Simulation summary

dissociation of adsorbed RhCl(PF3)2 into adsorbed Rh(PF3)2 and Cl on B-precovered Rh(111) (23.5 B atoms per nm²), lateral cell area: 1.57 nm²; harmonic transition-state theory on optB88-vdW//rev-vdW-DF2 (remark: the same calculation in rev-vdW-DF2 missed its lab check on clean surfaces' barriers; the layer has a lower arrangement that the search missed; the surface itself rearranges; the search may have missed a lower arrangement of the layer; no saddle, and the path may rise further; may be too fast, as any rise to the separated fragments isn't counted); reactive sticking coefficient at 300 °C (log10) 0.0
NiSi [Pnma, No. 62], diffusion of interstitial S, S displacing Ni from its lattice site at rest, top saddle point for migration within (100), 4 Si + 3 Ni neighbours, Ni host atoms off their ideal sites; r²SCAN; nearest S–Si separation 2.09 angstrom; nearest S–Ni separation 2.15 angstrom; distance from S to the nearest ideal Ni lattice site (vacant) 1.08 angstrom
interstitial H in amorphous In-Ga-Sn-Zn oxide (In:Ga:Sn:Zn = 2:1:1:2), realization no. 6 of the 145-atom cell, electron chemical potential at the CBM, atomic reference ½H$_{2}$; HSE (remark: a learned potential made the glass; the activation energy is too high, to judge by measurements on In-Ga-Zn oxides); ΔE$_{f}$(min) + ΔE$_{m}$(long-range) for charge state +1 0.13 eV
4H-SiC [P6$_{3}$mc, No. 186], complex formed by antisite Si on the C sublattice and a Mg atom occupying a Si lattice site (Si$_\text{C}$–Mg$_\text{Si}$), 4H polytype, charge -1, spin 1/2, on the quasi-cubic site of C and the quasi-cubic site of Si, about C3v symmetry, nucleus: C with 4 Si at 1.88 to 1.89 Å, 4.26 Å from the atom with the most spin, mean of 3 alike; PBEsol on HSE06 geometries; ¹³C Fermi contact term a 4.43 MHz; ¹³C anisotropic hyperfine parameter b (A∥ = a + 2b) -0.18 MHz; spin density integrated over the atom's Voronoi cell 0.002 electrons